Computed values

- Na2CeCu2Se4 in C2/m, #12: r2SCAN shifted to the HSE06 gap long-wavelength index of refraction 2.79, electronic contribution to the dielectric constant 7.79, refractive index at a wavelength of 589 nm 3.30, static electronic birefringence 0.484, birefringence at 589 nm 1.159, direct optical absorption onset E_onset at 1 μm⁻¹ 1.18 eV
- K3NaV2O7 in C2/m: r2SCAN shifted to the HSE06 gap long-wavelength index of refraction 1.77, electronic contribution to the dielectric constant 3.15, refractive index at a wavelength of 589 nm 1.81, static electronic birefringence 0.112, birefringence at 589 nm 0.119, reciprocal dispersive power 29
- C20H11ClN2O2 in P-1, #2: r2SCAN+rVV10 shifted to the HSE06 gap long-wavelength index of refraction 1.90, electronic contribution to the dielectric constant 3.62, refractive index at a wavelength of 589 nm 1.99, static electronic birefringence 0.448, birefringence at 589 nm 0.551, reciprocal dispersive power 13
- AgScTe2 in P-421m: r2SCAN+rVV10 shifted to the HSE06 gap long-wavelength index of refraction 3.45, electronic contribution to the dielectric constant 11.9, refractive index at a wavelength of 589 nm 5.76, static electronic birefringence 0.114, birefringence at 589 nm 1.212, direct optical absorption onset E_onset at 1 μm⁻¹ 1.49 eV
- C8H8Cl2CuNO2 in P-1, #2: r2SCAN+rVV10 shifted to the HSE06 gap long-wavelength index of refraction 1.86, electronic contribution to the dielectric constant 3.45, refractive index at a wavelength of 589 nm 1.95, static electronic birefringence 0.298, birefringence at 589 nm 0.368, reciprocal dispersive power 10
- cubic elpasolite Cs2KYF6: r2SCAN shifted to the HSE06 gap long-wavelength index of refraction 1.47, electronic contribution to the dielectric constant 2.16, refractive index at a wavelength of 589 nm 1.48, reciprocal dispersive power 88, direct optical absorption onset E_onset at 1 μm⁻¹ 8.86 eV, calculated optical absorption onset relative to Eg 0.09 eV
- Cs4HgSb2 in R-3m, #166: r2SCAN+rVV10 shifted to the HSE06 gap long-wavelength index of refraction 2.40, electronic contribution to the dielectric constant 5.77, refractive index at a wavelength of 589 nm 3.20, static electronic birefringence 0.611, birefringence at 589 nm 1.577, direct optical absorption onset E_onset at 1 μm⁻¹ 1.94 eV
- In5Cl4F3 in C2/m, #12: r2SCAN+rVV10 shifted to the HSE06 gap long-wavelength index of refraction 2.12, electronic contribution to the dielectric constant 4.52, refractive index at a wavelength of 589 nm 2.28, static electronic birefringence 0.096, birefringence at 589 nm 0.139, direct optical absorption onset E_onset at 1 μm⁻¹ 2.63 eV
- RbAg2PS4 in I-42m: r2SCAN+rVV10 shifted to the HSE06 gap long-wavelength index of refraction 2.31, electronic contribution to the dielectric constant 5.36, refractive index at a wavelength of 589 nm 2.43, static electronic birefringence 0.137, birefringence at 589 nm 0.152, direct optical absorption onset E_onset at 1 μm⁻¹ 3.40 eV
- Tl3VSe2S2 in Fmm2, #42: r2SCAN+rVV10 shifted to the HSE06 gap long-wavelength index of refraction 2.90, electronic contribution to the dielectric constant 8.39, refractive index at a wavelength of 589 nm 3.42, static electronic birefringence 0.038, birefringence at 589 nm 0.246, direct optical absorption onset E_onset at 1 μm⁻¹ 2.15 eV
- MgCdO2 in I-42d: r2SCAN shifted to the HSE06 gap long-wavelength index of refraction 1.89, electronic contribution to the dielectric constant 3.57, refractive index at a wavelength of 589 nm 1.98, static electronic birefringence 0.013, birefringence at 589 nm 0.003, direct optical absorption onset E_onset at 1 μm⁻¹ 2.69 eV
- FrLi2I3 in P-4m2, #115: r2SCAN shifted to the HSE06 gap + SOC long-wavelength index of refraction 1.82, electronic contribution to the dielectric constant 3.30, refractive index at a wavelength of 589 nm 1.86, static electronic birefringence 0.003, birefringence at 589 nm 0.003, reciprocal dispersive power 25
- BaLaTcN4 in P21/m: r2SCAN shifted to the HSE06 gap long-wavelength index of refraction 2.46, electronic contribution to the dielectric constant 6.05, refractive index at a wavelength of 589 nm 2.62, static electronic birefringence 0.121, birefringence at 589 nm 0.143, reciprocal dispersive power 11
- Cs3Sn2Br7 in I4/mmm, #139: r2SCAN+rVV10 shifted to the HSE06 gap long-wavelength index of refraction 2.23, electronic contribution to the dielectric constant 4.99, refractive index at a wavelength of 589 nm 2.47, static electronic birefringence 0.268, birefringence at 589 nm 0.236, direct optical absorption onset E_onset at 1 μm⁻¹ 1.30 eV
- WO(Se2O5)(SeO3) in Cc, #9: r2SCAN+rVV10 shifted to the HSE06 gap long-wavelength index of refraction 2.07, electronic contribution to the dielectric constant 4.27, refractive index at a wavelength of 589 nm 2.14, static electronic birefringence 0.143, birefringence at 589 nm 0.172, reciprocal dispersive power 20
- LaTaN3 in Cm, #8: r2SCAN shifted to the HSE06 gap long-wavelength index of refraction 2.89, electronic contribution to the dielectric constant 8.36, refractive index at a wavelength of 589 nm 3.20, static electronic birefringence 0.099, birefringence at 589 nm 0.112, direct optical absorption onset E_onset at 1 μm⁻¹ 2.43 eV
- TlInAl2Br8 in R-3, #148: r2SCAN shifted to the HSE06 gap + SOC long-wavelength index of refraction 1.92, electronic contribution to the dielectric constant 3.68, refractive index at a wavelength of 589 nm 1.98, static electronic birefringence 0.013, birefringence at 589 nm 0.016, reciprocal dispersive power 21
- C14H10N4O4 in P-1, #2: r2SCAN+rVV10 shifted to the HSE06 gap long-wavelength index of refraction 1.74, electronic contribution to the dielectric constant 3.01, refractive index at a wavelength of 589 nm 1.77, static electronic birefringence 0.470, birefringence at 589 nm 0.511, reciprocal dispersive power 28
- C12H10ClN3O4 in P-1, #2: r2SCAN+rVV10 shifted to the HSE06 gap long-wavelength index of refraction 1.84, electronic contribution to the dielectric constant 3.39, refractive index at a wavelength of 589 nm 1.91, static electronic birefringence 0.359, birefringence at 589 nm 0.415, reciprocal dispersive power 15
- Rb3SbS3 in P213, #198: r2SCAN+rVV10 shifted to the HSE06 gap long-wavelength index of refraction 1.99, electronic contribution to the dielectric constant 3.98, refractive index at a wavelength of 589 nm 2.09, reciprocal dispersive power 13, direct optical absorption onset E_onset at 1 μm⁻¹ 3.66 eV, calculated optical absorption onset relative to Eg 0.09 eV
- Li2TlCrBr6 in R3, #146: r2SCAN+U+rVV10 shifted to the HSE06 gap long-wavelength index of refraction 2.08, electronic contribution to the dielectric constant 4.33, refractive index at a wavelength of 589 nm 2.26, static electronic birefringence 0.009, birefringence at 589 nm 0.005, direct optical absorption onset E_onset at 1 μm⁻¹ 2.42 eV
- Fe3B7O14 in Cc: r2SCAN+U shifted to the HSE06 gap long-wavelength index of refraction 1.77, electronic contribution to the dielectric constant 3.14, refractive index at a wavelength of 589 nm 1.82, static electronic birefringence 0.111, birefringence at 589 nm 0.141, direct optical absorption onset E_onset at 1 μm⁻¹ 3.09 eV
- BaAgBiTe3 in P21/m: r2SCAN shifted to the HSE06 gap + SOC long-wavelength index of refraction 3.56, electronic contribution to the dielectric constant 12.7, refractive index at a wavelength of 589 nm 4.07, static electronic birefringence 0.304, birefringence at 589 nm 0.517, direct optical absorption onset E_onset at 1 μm⁻¹ 1.03 eV
- RbCd4AsP2 in R-3m, #166: r2SCAN+rVV10 shifted to the HSE06 gap long-wavelength index of refraction 3.39, electronic contribution to the dielectric constant 11.5, refractive index at a wavelength of 589 nm 4.48, static electronic birefringence 0.432, birefringence at 589 nm 0.459, direct optical absorption onset E_onset at 1 μm⁻¹ 0.57 eV
- CaCu2F12 in P-4m2, #115: r2SCAN+rVV10 shifted to the HSE06 gap long-wavelength index of refraction 2.17, electronic contribution to the dielectric constant 4.70, refractive index at a wavelength of 589 nm 2.56, static electronic birefringence 0.066, birefringence at 589 nm 0.174, direct optical absorption onset E_onset at 1 μm⁻¹ 2.37 eV
- Cs3Sr2I2Cl5 in I4/mmm: r2SCAN shifted to the HSE06 gap + SOC long-wavelength index of refraction 1.68, electronic contribution to the dielectric constant 2.84, refractive index at a wavelength of 589 nm 1.71, static electronic birefringence 0.018, birefringence at 589 nm 0.020, reciprocal dispersive power 34
- A-site-ordered perovskite LuCu3Fe4O12: r2SCAN+U shifted to the HSE06 gap long-wavelength index of refraction 2.86, electronic contribution to the dielectric constant 8.16, refractive index at a wavelength of 589 nm 4.19, direct optical absorption onset E_onset at 1 μm⁻¹ 2.04 eV, calculated optical absorption onset relative to Eg 0.00 eV, direct optical absorption onset E_onset at 10 μm⁻¹ 2.17 eV
- Hg9(AsO4)4 in R3c: r2SCAN shifted to the HSE06 gap long-wavelength index of refraction 2.24, electronic contribution to the dielectric constant 5.03, refractive index at a wavelength of 589 nm 2.38, static electronic birefringence 0.148, birefringence at 589 nm 0.210, reciprocal dispersive power 11
- BaPbCl4 in P4/mmm, #123: r2SCAN+rVV10 shifted to the HSE06 gap long-wavelength index of refraction 1.89, electronic contribution to the dielectric constant 3.58, refractive index at a wavelength of 589 nm 1.94, static electronic birefringence 0.005, birefringence at 589 nm 0.006, reciprocal dispersive power 28
- K2LiTiAs2 in Ibam, #72: r2SCAN+rVV10 shifted to the HSE06 gap long-wavelength index of refraction 2.48, electronic contribution to the dielectric constant 6.16, refractive index at a wavelength of 589 nm 2.82, static electronic birefringence 0.393, birefringence at 589 nm 0.701, direct optical absorption onset E_onset at 1 μm⁻¹ 1.76 eV
- ordered Hg0.5Zn0.5Se in Pmn21, #31: r2SCAN+rVV10 shifted to the HSE06 gap long-wavelength index of refraction 2.86, electronic contribution to the dielectric constant 8.16, refractive index at a wavelength of 589 nm 3.00, static electronic birefringence 0.059, birefringence at 589 nm 0.088, direct optical absorption onset E_onset at 1 μm⁻¹ 0.98 eV
- K3Pr2DyTe6 in C2/m, #12: r2SCAN+rVV10 shifted to the HSE06 gap long-wavelength index of refraction 2.51, electronic contribution to the dielectric constant 6.28, refractive index at a wavelength of 589 nm 2.84, static electronic birefringence 0.185, birefringence at 589 nm 0.347, direct optical absorption onset E_onset at 1 μm⁻¹ 2.68 eV